Simulation summary

When the indium gallium antimonide In2GaSb3 in #12 (ordered C2/m structure) is calculated with DFT-r2SCAN, the density is 6.898 g/cm^3, the mean NN distance is 2.929 Å and the angle β between the conventional lattice vectors a and c is 108.9 deg.
We ran DFT-PBEsol on the lanthanum nitride LaN2 in #225 and found that its volume per atom is 15.8 A^3/atom.
When Hg8Cd2SeS5Te4 in #8 is calculated with DFT-PBEsol, the ΔH_f is -0.16 eV/atom.
When Fe2S3N in #12 (C2/m-type order, 0% pairs of dissimilar atoms) is calculated with HSE12s (remark: doubtful: it includes the strain energy of another functional's geometry), the relative energy vs. Pm ordering is -20.96 meV per atom.
When trimanganese silicide in #223 (↑↓↑↓ spin stacking of (111) planes) is calculated with DFT (LDA), the electronic DOS in a window of about ±0.2 eV centered on the Fermi energy is 1.740 states/eV per atom and the highest spin magnetic moment among all atomic sites is 0.000 Bohr magnetons. Experimentally, Mn3Si (Heusler type, Fm-3m) has an ordered moment of 0.2 μB (for Mn, Mn II site, approximate).
When intermetallic TaNbWMo in #99 is calculated with rVV10, the electronic DOS in a window of about ±0.4 eV centered on the Fermi energy is 0.754 states/eV per atom.
When In2AlAsSb2 in #22 (+1% uniaxial strain parallel to [001]) is calculated with DFT-PBEsol, the electronic DOS in a window of about ±0.2 eV centered on the Fermi energy is 0.397 states/eV per atom, the energy relative to the unstrained structure is 0.675 meV per atom and the tension-positive uniaxial stress is 0.859 GPa.
We ran DFT-PBEsol on the barium chromium niobium oxide Ba2CrNbO6 in #225 (-1.6% uniaxial strain parallel to [111]) (remark: not the ground state) and found that its calculated E_gap is 0.47 eV.